Simulation summary

the gas-phase ion-pair formation e⁻ + i-C3F7I → CF3CICF3⁺ + F⁻ + e⁻ (parent molecule: heptafluoro-2-iodopropane) was studied in PBE0-D3(BJ)//ωB97X-D3(BJ) (remark: not checked against measurements), where its thermochemical threshold energy at 0 K equals 10.34 eV.